First-principles data

Bi2OS2 (space group Cmme, orthorhombic), arsenic on the sulfur site (4-fold site), 1 in 12 / rVV10 / lattice constant a: 5.685 Å / lattice constant b: 5.668 Å / lattice constant c: 14.24 Å / mean distance from the doped site to its 4 nearest neighbours: 2.926 Å / change in volume per atom: 0.810 %
AlB2-type molybdenum diboride, zirconium on the molybdenum site, 12.5% Zr / HSE06 / density of states within about 0.4 eV of the Fermi level: 0.357 states/eV per atom
BaMoF6, (11-20) film, about 11 Å thick (on the ordered crystal's own axes) / r²SCAN (remark: doubtful: the gap is so narrow that the bands may be crossed or inverted) / calculated band gap: 0.11 eV
CaPt2GaSi (1 0 0) surface (space group P4/nmm, tetragonal), 4.1 Å film / PET-MAD-S 1.6 (machine-learned potential) / surface energy: 1.05 J/m²
Ga5BAs6 (space group Cm, monoclinic), neutral lithium interstitial, 72-atom cell, from the pure elements / AM05 (remark: doubtful: it includes the strain energy of another functional's geometry) / formation energy: 0.24 eV
ordered In1.5Al0.5Se3 (space group Cm, monoclinic), tin on the indium site (4-fold site), 1 in 12 / rVV10 (remark: doubtful) / net spin moment of the cell: 0.302 μB / largest spin moment on one atom: 0.039 μB
NiAs-type titanium(II) selenide, gallium on the titanium site, 1 in 18 / r²SCAN / substitution energy: 2.80 eV
TaSiC2 (space group P-4m2, tetragonal), neutral silicon vacancy, 32-atom cell, from the pure elements / r2SCAN-L (remark: doubtful: it includes the strain energy of another functional's geometry) / formation energy: 4.75 eV